Calculated properties

r2SCAN-D4//PBE0-D3(BJ) predicts that the gas-phase reaction CHCCHCCCHCHO → CHCCHCCCHCO + H (remark: not checked against measurements) has a reaction enthalpy at 298 K of 292.2 kJ/mol. TASK predicts that an O vacancy near the interface of amorphous Al2O3 on amorphous InGaZnO4 (0.7 Å into the amorphous InGaZnO4 from interface 2, at a site bonded to 1 Al + 1 Ga + 1 In) (remark: one site in one model; a metastable level in HSE06; the same calculation in HSE06 missed its lab check) has a transition level above valence band of amorphous InGaZnO4 (+1/0) of 1.06 eV. ωB97M-V//ωB97X-D3(BJ) gives gaseous RuH3 (name: ruthenium trihydride) a Ru 4d share of the orbital emptied by vertical ionization of 100 % and a root-mean-square radius of the orbital emptied by vertical ionization of 1.0 Å. HSE06 on r2SCAN geometries gives an H atom (of a hydroxyl; nearest O at 0.994 and 1.72 Å; its O has Ga at 1.89 Å (which has 4 O), In at 2.17 Å (6 O)) at interstitial H (charge +1; as a hydroxyl; nearest metals Ga at 2.4 Å, In at 2.5 Å, Ga at 2.7 Å, Ga at 2.8 Å and In at 3.2 Å) in amorphous oxide with a metal composition of In:Ga:Zn = 2:2:1 (remark: such values missed their lab check, which had only other elements; a learned potential made the glass) a quadrupole coupling C_Q of ²H of 0.207 MHz and a field-gradient asymmetry η of 0.10. transition-state theory on ωB97M-V//r2SCAN+rVV10 gives tetrakis(dimethylamido)hafnium adsorbed on a full inhibitor layer of acetylacetone (enol) (bound by Hacac + OH* → C5H7O2* + H2O; 3.6 per nm²), less one molecule per cell, on amorphous Al2O3 with 7.2 OH per nm² (1.11 nm² cell, gas at 10 Pa) (remark: not checked against measurements; one patch of a glass that a learned potential made; the slab has a lower form; with estimated vibrations) a log10 of the equilibrium fractional coverage by the intact molecule, ignoring reactions (250 °C) of -6.8. CCSD(T)-corrected RPA+rSE//r2SCAN+rVV10 gives Mo(CO)6 adsorbed on β-Si3N4(0001) with 6.0 F and 6.0 NH per nm² (coverage 0.67 per nm², intact) (remark: not checked against measurements) an adsorption energy (negative if bound) of -0.49 eV. transition-state theory on rev-vdW-DF2 on r2SCAN+rVV10 geometries gives one Kr atom in amorphous SiC:H with a hydrogen content of 42 at.% (simulation cell Si40C44H60) (remark: not checked against measurements; the glass is a bond-switching model; uncertain by an order of magnitude or more; a real film may be far more permeable) a log10 of the permeability in mol/(m s Pa) (dilute gas, 25 °C, median over 5 cells) of -61.5, a log10 of the permeability in mol/(m s Pa) (dilute gas, 200 °C, median over 5 cells) of -44.1 and a log10 of the permeability in mol/(m s Pa) (dilute gas, 400 °C, median over 5 cells) of -35.2. r2SCAN on r2SCAN+rVV10 geometries predicts that a surface Ru atom (bonded to H and 9 Ru; level with the adsorbate-free surface's top heavy atom; one of 4 alike) beside reacted SiH2Cl2 (split into Cl2Si (on Ru) and 2 × H (on Ru)) on bare Ru(0001) (coverage 0.99 per nm²) (remark: other products may be lower) has a Bader charge of Ru (ground state) of 0.02 e and a Bader charge of Ru (with the core hole, counting its charge) of -0.26 e. LC-ωPBE-D3(BJ)/SMD//B3LYP-D4 predicts that the rupture of the B–O bond of B(OH)2-OSi(OH)3 (a molecular model of borosilicate glass) by the HF2⁻ anion in water (3 further explicit waters, etchant at 1 mol/L, an alternative to the lowest path found, associative path) (remark: this method missed its lab check) has a Gibbs energy barrier at 25 °C (largest rise from the reactants or any minimum reached first) of 45.2 kJ/mol. HSE06 on r2SCAN geometries gives the inversion domain boundary of the type IDB* on (11-20) in CdSe [P63mc] (after sliding sideways from the ideal structure) (remark: not checked against measurements) a fault energy of 102 mJ/m². ωB97X-D3(BJ) gives the gas-phase addition TS for MoO2Cl2 + HCHO → Mo(HCOO)(OH)Cl2 (singlet path, step 1 of 2) a H-C distance (bond that the reaction breaks) of 1.10 Å, a H-C Mayer bond order (bond that the reaction breaks) of 0.93, a H-O distance (bond that the reaction forms) of 2.25 Å, a H-O Mayer bond order (bond that the reaction forms) of 0.00, a C-O distance (bond that the reaction forms) of 3.15 Å and a C-O Mayer bond order (bond that the reaction forms) of 0.00. RPBE predicts that a He_i center in Mo [Im-3m] (in the lowest form on its migration path) (remark: the same calculation in PBEsol missed its lab check) has a relaxation volume of 6.7 Å³. r2SCAN+rVV10 gives the reaction SiH4(g) → SiH3* + H* (dissociative adsorption) at the two atoms of one dimer (bare Ge and bare Ge) on otherwise H-covered Ge(001) with a (2×1) reconstruction (2.56 nm² cell) (remark: this method missed its lab check on barriers) an activation barrier (from the adsorbed state) of 0.53 eV, a transition-state energy (relative to the separated reactants) of 0.20 eV, a reverse barrier of 1.89 eV and an overall barrier (largest rise from any state to a later one) of 0.53 eV. DFT-HSE06 gives C on Ga's site in GaAl7N8 [Cm] (an ordered alloy) a distance from the C atom to its nearest neighbour, N (charge +1) of 1.56 Å, a displacement of the C atom from the lattice site (charge +1) of 0.01 Å, a distance from the C atom to its nearest neighbour, N (charge 0) of 1.48 Å, a displacement of the C atom from the lattice site (charge 0) of 0.63 Å, a distance from the C atom to its nearest neighbour, N (charge -1) of 1.56 Å and a displacement of the C atom from the lattice site (charge -1) of 0.96 Å. RPBE gives the Al(331) surface vacancy (fcc) (in a larger cell of 135 sites, ideal cut) (remark: the same calculation in r2SCAN missed its lab check on pure metals' adatoms) a migration barrier (along [-110]) of 0.48 eV and a migration barrier (across [-110]) of 0.98 eV. scalar-relativistic r2SCAN gives a two-atom system of uncharged N and Sc in free space (lowest electronic state found, head-on collision, by centre-of-mass energy) (remark: not checked against measurements) a distance of closest approach (at 1 eV) of 1.250 Å, a distance of closest approach (at 3 eV) of 1.199 Å, a distance of closest approach (at 10 eV) of 1.083 Å, a distance of closest approach (at 30 eV) of 0.924 Å, a distance of closest approach (at 100 eV) of 0.728 Å and a distance of closest approach (at 1000 eV) of 0.3414 Å. ωB97M-V//ωB97X-D3(BJ) gives the gas-phase dissociative electron attachment e⁻ + FeI2(CO)4 → FeI(CO)4 + I⁻ (remark: not checked against measurements) a thermochemical threshold energy at 0 K of -1.21 eV. rev-vdW-DF2 gives Ni2Si (100) [Pnma] (outer planes as cut: Ni/Ni/Ni/Ni at depths of 0.0/0.6/1.1/1.7 Å, axes: 5.0 × 3.7 × 7.0 Å) (remark: not checked against measurements) a work function of 4.78 eV. Experimentally, Ni2Si (Pnma) has a work function of 4.79 eV (polycrystal). PBE0-D3(BJ)/SMD//B3LYP-D4 predicts that the aqueous oxidation of the Si-H bond of Si(GeH3)(OH)2-H (a cluster model of SiGe) by H2O2 (3 further explicit waters, etchant at 1 mol/L, multistep oxidation) (remark: this method missed its lab check; in ωB97M-V/SMD it lies below a neighboring minimum, so is no barrier from that side) has a Gibbs energy of the first transition state relative to the separated reactants (Si-O forms and H transfer, 25 °C) of 64.2 kJ/mol. B3LYP-D4/C-PCM gives the third transition state in the aqueous cleavage of the Si-N bond of Si(NH2)2-NH in the ring Si(NH2)2NH(SiH2NH) (a cluster model of silicon nitride) by acid hydrolysis with H3O⁺ (3 further explicit waters, etchant at 1 mol/L, associative path; at this point: 2 H transfers) a Si-N distance (bond to the leaving group) of 1.821 Å and a magnitude of the imaginary frequency of 690 cm-1. BEEF-vdW on rescaled rev-vdW-DF2 geometries predicts that diffusion of B toward the bulk at the Co/Si-terminated CoSi(100) surface (1.3 B atoms/nm², from its most stable site on the surface to that up to 2.15 Å deep) (remark: not checked against measurements; run without spin, though it may be magnetic) has an overall barrier (without zero-point energy) of 0.63 eV. r2SCAN on r2SCAN+rVV10 geometries gives a Cl atom (bonded to Si and Co of the surface) of reacted TaCl5 (split into Cl3Ta (on Co and Si), Cl (on Si) and Cl (on Co and Si)) on bare CoSi2(111), ending in a Si-Co-Si trilayer (coverage 0.91 per nm²) (remark: other products may be lower) a Bader charge of Cl (ground state) of -0.66 e, a Bader charge of Cl (with the core hole, counting its charge) of -0.09 e and an adsorbate's gain of Bader electrons with the core hole (which overstates the charge transfer) of 0.50. HSE06-D3(BJ)//r2SCAN+rVV10 with a ωB97M-V cluster correction gives the reaction BH2* + H* → BH* + H2(g) (elimination from an adsorbed fragment; the group's H leaves with the other site's H) at neighbouring atoms of two dimers in one row (Ge-BH2 and Ge-H) on otherwise H-covered Si(001) with a (2×1) reconstruction (2.36 nm² cell) (remark: not checked against measurements; other bonds change too; the path's product lies well above the lowest; the surface rearranged as it relaxed) a reaction energy (to the separated products) of 2.26 eV, a reaction energy (to the adsorbed products, before desorption) of 2.18 eV and a desorption energy of the gaseous product of 0.08 eV. r2SCAN+rVV10 gives the reaction O-H* + HfCp2Cl2 → O-Hf(C5H5)2Cl* + HCl (HfCp2Cl2 = dichlorobis(cyclopentadienyl)hafnium) at a full inhibitor layer of acetic acid (bound by AcOH + OH* → C2H3O2* + H2O; 3.4 per nm²), less one molecule per cell, on amorphous SiO2 film surface with an areal OH density of 4.1/nm² (1.45 nm² cell) (remark: an unconfirmed saddle; one patch of a glass that a learned potential made; the slab has a lower form) a Bader charge of the reacting O atom at the transition state of -1.49 e, a Bader charge of the reacting H atom at the transition state of 0.49 e, a Bader charge of the reacting Hf atom at the transition state of 2.31 e and a Bader charge of the reacting Cl atom at the transition state of -0.55 e. r2SCAN+rVV10 predicts that the reaction HfCp2Me2 → Hf(C5H5)2Me* + Me* (HfCp2Me2 = bis(cyclopentadienyl)dimethylhafnium) at a full inhibitor layer of pyridine (bound by pyridine → C5H4N* + ½ H2; 4.7 per nm²) on bare (110) face of tungsten (1.48 nm² cell) (remark: the reference layer relaxed to a lower form) has a reacting Hf-C distance at the transition state of 3.17 Å and a reacting C-W distance at the transition state of 3.79 Å. ωB97M-V//ωB97X-D3(BJ) predicts that F atom loss from gas-phase MgF(NH2)⁻ to give Mg(NH2)⁻ (remark: not checked against measurements) has a dissociation energy at 0 K of 5.34 eV. PBEsol (partly with r2SCAN force constants) + T-matrix and Boltzmann transport predicts that a F_O center in rutile SnO2 (charge +1, no free-carrier scattering, 1e20 defects/cm³, averaged over directions) (remark: the same calculation in r2SCAN missed its lab check on dopants that give free carriers; the defect's scattering is probably a little low) has a lattice thermal conductivity at 300 K (with only the defect's force-constant change) of 35.4 W/(m K). ωB97M-V//ωB97X-D3(BJ) gives the gas-phase dissociation nBuSH → CH2CH2SH + C2H5 (parent molecule: 1-butanethiol) (remark: not checked against measurements) a bond dissociation energy at 0 K of 3.69 eV. optB88-vdW//rev-vdW-DF2 gives the elementary step Pt(CH2)(CH3)* → Pt(CH3)* + CH2* on Si-terminated PtSi(011) (b < a < c setting) (remark: this method puts whole depositions too far uphill) a reaction energy (each species adsorbed separately) of 0.06 eV. DLPNO-CCSD(T)/CBS//B3LYP-D4 plus ωB97M-V/SMD solvation gives the aq. reaction producing GeH4 + GeH2F(OH) from H2O + GeH2F(GeH3) (undissociated molecules at 1 mol/L in pure water, no explicit solvent) (remark: checked against only a few measurements) a Gibbs energy of reaction at 25 °C of -12.3 kJ/mol. PBEsol on r2SCAN+rVV10 geometries predicts that a free-standing (100) film of 8 cation layers cut from tetragonal (P42/nmc) ZrO2 (indexed on a 3.6 × 3.6 × 5.2 Å cell, 2×1 cell, bare) (remark: not checked against measurements; the film left that phase as it relaxed, and what it became depends on the search) has an excess energy per surface area (mean of both faces, relative to the crystal) of 1.193 J/m², an energy relative to the bulk monoclinic (P21/c) phase of 426.9 meV per cation and a magnitude of the difference between its faces' vacuum levels of 0.00 eV. PBE0-D3(BJ)//ωB97X-D3(BJ) predicts that the gas-phase dissociation SiH3(nBu) → SiH2(nBu) + H (remark: not checked against measurements) has a bond dissociation energy at 0 K of 3.73 eV.